{"compound": "MgHf2N3", "space_group": "Immm", "method": "r²SCAN", "bulk modulus K [GPa]": 237}
{"compound": "RuIr3BeSi2", "space_group": "Pnma", "method": "r²SCAN", "bulk modulus K [GPa]": 272}
{"compound": "ZrMoC2", "space_group": "R3m", "method": "r²SCAN", "bulk modulus K [GPa]": 283}
{"compound": "Ba2InSb3Te", "space_group": "Cm", "method": "r²SCAN", "bulk modulus K [GPa]": 34}
{"compound": "MgSn3Sb3Te", "space_group": "Pm-3m", "method": "r2SCAN+rVV10", "bulk modulus K [GPa]": 55}
{"compound": "CoAl3", "space_group": "P63/mmc", "method": "r²SCAN", "bulk modulus K [GPa]": 140}
{"compound": "NaTi2BrCl8", "space_group": "P21/m", "method": "r2SCAN+U+rVV10", "bulk modulus K [GPa]": 17}
{"compound": "Ba3C4N2", "space_group": "P21/c", "method": "r²SCAN", "bulk modulus K [GPa]": 55}
{"compound": "SrLa7Ni4Se8S8", "space_group": "Cm", "method": "r²SCAN", "bulk modulus K [GPa]": 75}
{"compound": "CsAgCuVTe4", "space_group": "Pna21", "method": "r2SCAN+rVV10", "bulk modulus K [GPa]": 20}
{"compound": "TiNb3O6", "space_group": "R-3", "method": "r²SCAN", "bulk modulus K [GPa]": 164}
{"compound": "FePdP", "space_group": "Pnma", "method": "r²SCAN", "bulk modulus K [GPa]": 155}
{"compound": "Mg5ZrTa2N8", "space_group": "Cm", "method": "r²SCAN", "bulk modulus K [GPa]": 120}
{"compound": "RbLaSiO4", "space_group": "P212121", "method": "r²SCAN", "bulk modulus K [GPa]": 93}
{"compound": "NbSiO4", "space_group": "I41/amd", "method": "r²SCAN", "bulk modulus K [GPa]": 218}
{"compound": "TlIn5P6", "space_group": "P31m", "method": "r2SCAN+rVV10", "bulk modulus K [GPa]": 68}